Computed values

Zr3Hf4N8 (C2/m), neutral boron interstitial (B_{i}), 30-atom simulation cell, with respect to the elemental phases by r²SCAN+SOC (remark: doubtful: it includes the strain energy of another functional's geometry) → defect formation energy 2.6 eV